DFT results

a free-standing (001) film of 6 cation layers cut from monoclinic (P21/c) ZrO2, 2×1 cell, bare, doped with 1 Ta for Zr and 1 N for O per 54 Å² cell, dopants in the outermost cation layer by PBEsol on r2SCAN+rVV10 geometries (remark: not checked against measurements) -> solution energy (taking up monoclinic TaON and giving off monoclinic ZrO2) -0.064 eV per Ta, change on doping in the vacuum-level step (face near the dopants minus far face) -0.24 eV